Computed values

DFT (r2SCAN) predicts that Sn4GeSi3 (space group R3m) (+6.75% shear strain between [1-100] and [0001]) has a density of states within about 0.2 eV of the Fermi energy of 0.171 states/eV per atom, a strain-induced change in total energy of 11.66 meV per atom and a τ_shear of 2.065 GPa.
DFT-LDA predicts that In4AlN5 (space group I-4m2) has a calculated direct band gap of 0.187 eV.
MGGAC gives KInS2 (space group R3m) an electron band mass of 0.59 m_e.
DFT (r2SCAN) predicts that ScInC (space group R-3m) (remark: doubtful: the cells may differ in a second way, such as a distortion that only some of them made, so their differences needn't come from the stated change) has a density of 5.601 g cm⁻³, an average distance from each atom to its closest neighbor of 2.319 Å, a lattice parameter a of 3.581 Å, a lattice parameter c of 27.52 Å and a mean distance d_avg of the 4 nearest atoms from the C site of 2.291 Å.
DFT (PBEsol) gives Sr2IrGe (space group R3m) (lattice parameters set to Sr2NiGe values) a density of states within about 0.2 eV of the Fermi energy of 0.860 states/eV per atom, a ⟨vF⟩ of 3.585 10⁵ m/s, a Drude plasma energy ħω_p averaged over directions of 4.043 eV, an ab-plane unscreened plasma frequency of 4.679 eV, a bulk resistivity × MFP, directional mean of 15.47 10⁻¹⁶ Ω m² and a bulk resistivity × MFP, basal plane of 11.95 10⁻¹⁶ Ω m².
hybrid DFT (HSE06) predicts that Zn2SnGeO6 (space group R3) has a lowest zone-center optical phonon frequency (negative if imaginary) of 115.5 cm-1.
hybrid DFT (HSE06) predicts that Li3Lu3ZnAg2 (space group P-6) has a calculated band gap of 0.00 eV.
DFT (PBEsol) predicts that Mg2SeS (space group P4/mmm) (1/1 SL) has an isotropic average of the lattice thermal conductivity tensor at 300 K of 7.857 W/m·K, an in-plane (⊥ c) lattice thermal conductivity at 300 K of 8.277 W/m·K, a κL along the c axis at 300 K of 7.017 W/m·K and a direction-averaged lattice contribution to the thermal conductivity at 300 K with every element isotopically pure of 8.053 W/m·K.
M06-SX gives SrCdO2 (space group P3_121) a calculated direct band gap of 3.040 eV.
DFT-LDA gives Ga2B4As3Sb3 (space group P3m1) a ΔHf of 0.16 eV per atom.
DFT (r2SCAN) gives Nb3W5 (space group Cmmm) a density of 15.02 g cm⁻³, an average distance from each atom to its closest neighbor of 2.772 Å, a lattice parameter a of 6.427 Å, a length of lattice vector b of 9.077 Å, a lattice parameter c of 4.541 Å and a mean distance d_avg of the 8 nearest atoms from the Nb site of 2.783 Å.
DFT (r2SCAN) predicts that NaBaAlH6 (space group F-43m) has a volume per atom of 12.6 Å3/atom.
rVV10 predicts that Pb3Bi2S6 (space group R-3m) (on the lattice of Pb3Bi2Se6) has a lowest zone-center optical phonon frequency (negative if imaginary) of 13.16 cm-1.
DFT (PBEsol) gives LiAuPbTe2 (space group P2/c) a B0 of 28 GPa.
hybrid DFT (HSE06) gives Ga2AlP3 (space group C222_1) a calculated direct band gap of 2.306 eV.
rVV10 gives In2GaTeSe2 (space group P3m1) a lowest zone-center optical phonon frequency (negative if imaginary) of 14.43 cm-1.